Q: What does r2SCAN give for orthorhombic Sc₅SbS₄ [Immm]?
A: The net spin moment is 0.00 μB/atom.

Q: What does r2SCAN give for tetragonal PrZnGeO [P4/nmm] (remark: 4f moments left out)?
A: The net spin moment is 0.00 μB/atom.

Q: What does r2SCAN give for cubic Fe₁₃Sb₃ [Pm-3m]?
A: The net spin moment is 2.15 μB/atom.

Task: estimate the HSE06 result for triclinic LaLuCu₂W₄O₁₆ [P1].
Answer: net spin moment 0.00 μB/atom

Q: What does PBEsol give for Hf5NiSn3 [P63/mcm]?
A: The net spin moment is 0.00 μB/atom.

Q: What does B3LYP give for Ba7TiW8O32 [I-4] (remark: the magnetic order is undecided)?
A: The net spin moment is 0.04 μB/atom.

Q: What does r2SCAN give for cubic Sm₄NiZn [F-43m] (remark: 4f moments left out)?
A: The net spin moment is 0.00 μB/atom.

Q: What does optB86b-vdW give for triclinic Ga₈P₈PoSe₃₁ [P1]?
A: The net spin moment is 0.00 μB/atom.

Task: estimate the HSEsol result for Pb11InSn4Te16 [Cm].
Answer: net spin moment 0.00 μB/atom

Q: What does r2SCAN give for monoclinic Sc₁₅NbGe₃₂ [Cm]?
A: The net spin moment is 0.00 μB/atom.

Q: What does r2SCAN+rVV10 give for monoclinic In₂AlAsSe₃ [Cm]?
A: The net spin moment is 0.00 μB/atom.

Q: What does r2SCAN+rVV10 give for cubic BaAg₇Cl₁₂ [Im-3] (remark: the magnetic order is undecided)?
A: The net spin moment is 0.04 μB/atom.

Q: What does r2SCAN+rVV10 give for Sr2Sb2O7 [Imma]?
A: The net spin moment is 0.00 μB/atom.

Task: estimate the r2SCAN+rVV10 result for orthorhombic Sc₄BiS₂ [Pnma] (remark: the magnetic order is undecided).
Answer: net spin moment 0.07 μB/atom

Task: estimate the rev-vdW-DF2 result for monoclinic BiSbTe₃ [P2/m].
Answer: net spin moment 0.00 μB/atom

Q: What does r2SCAN give for orthorhombic W₁₅PtC₁₆ [Fmm2]?
A: The net spin moment is 0.00 μB/atom.

Task: estimate the r2SCAN+rVV10 result for orthorhombic BaTeS₃ [Pnma].
Answer: net spin moment 0.00 μB/atom

Task: estimate the r2SCAN result for cubic Sr₆BiO₈ [Fm-3m] (remark: the magnetic order is undecided).
Answer: net spin moment 0.04 μB/atom

Task: estimate the r2SCAN+rVV10 result for HoH2Cl [R-3m] (remark: 4f moments left out).
Answer: net spin moment 0.00 μB/atom

Task: estimate the r2SCAN result for tetragonal RuCuZn₂ [P4/mmm].
Answer: net spin moment 0.00 μB/atom

Q: What does r2SCAN+rVV10 give for trigonal ZnGa₃ON₃ [P3m1]?
A: The net spin moment is 0.00 μB/atom.

Task: estimate the r2SCAN result for RuIn2 [P4/mmm].
Answer: net spin moment 0.00 μB/atom

Q: What does r2SCAN give for orthorhombic Fe₁₃Ni₃ [Amm2]?
A: The net spin moment is 2.40 μB/atom.

Task: estimate the r2SCAN result for rhombohedral BaZrO₃ [R-3].
Answer: net spin moment 0.00 μB/atom

Task: estimate the HSE06+D3 result for zinc-blende ZnSe.
Answer: net spin moment 0.00 μB/atom

Task: estimate the r2SCAN result for monoclinic Mn₂Ga₂Sn [C2/m].
Answer: net spin moment 0.00 μB/atom

Task: estimate the r2SCAN result for orthorhombic YPdGa [Pnma].
Answer: net spin moment 0.00 μB/atom

Q: What does HSE06 give for orthorhombic AgHg₂BS₄ [Pmn2₁]?
A: The net spin moment is 0.00 μB/atom.

Q: What does HSE06 give for orthorhombic Sr₂MgP₂ [Cmc2₁]?
A: The net spin moment is 0.00 μB/atom.

Q: What does r2SCAN give for trigonal W₂Al [P-3m1]?
A: The net spin moment is 0.00 μB/atom.

Task: estimate the r2SCANh result for tetragonal Ba₂₄Ge₇O₃₆(PO₄) [I-4m2].
Answer: net spin moment 0.00 μB/atom

Q: What does r2SCAN give for Y2Pt7Al12 [P-6]?
A: The net spin moment is 0.00 μB/atom.